| compound | symmetry | system | method | result |
|---|---|---|---|---|
| Nb<sub>4</sub>AsP<sub>3</sub> | C2 | +1.6% isotropic strain within the (001) plane | GGA-PBEsol | a-axis lattice constant 4.813 angstrom; unit-cell parameter b 11.54 angstrom; lattice parameter c 4.707 angstrom; density 6.854 g/cm³; average nearest-neighbor distance ⟨d<sub>NN</sub>⟩ 2.531 angstrom; shortest As–neighbor distance in the first coordination shell 2.557 angstrom |
| GeBi<sub>2</sub>Te<sub>4</sub> | - | nanosheet, under an in-plane biaxial strain of +1% | HSE | computed min. direct gap 0.799 eV |
| Ge<sub>2</sub>Ga<sub>2</sub>Te<sub>5</sub> | P-3m1 | - | r²SCAN | mean density of states in a window of roughly ±0.2 eV centred on E<sub>F</sub> 0.371 states/eV per atom |
| ZnSnO<sub>2</sub> | Imma | - | r²SCAN | a-axis lattice constant 5.446 angstrom; unit-cell parameter b 5.534 angstrom; lattice parameter c 9.162 angstrom; density 5.197 g/cm³; average nearest-neighbor distance ⟨d<sub>NN</sub>⟩ 2.055 angstrom; shortest Sn–neighbor distance in the first coordination shell 2.216 angstrom |